DFT results

[r²SCAN+rVV10] single Hf adatom on clean TiN(100) (remark: the program warned about an electronic state): minimum adatom–N distance at the TS of the lowest-barrier hop = 2.01 Å, height above the topmost atom of the clean surface at the saddle point of the lowest-barrier hop = 1.87 Å, net atomic charge from Bader analysis at the saddle of the easiest hop = 0.59 e, size of the adatom's Hirshfeld spin moment at the activated state of the easiest hop = 0.00 Bohr magnetons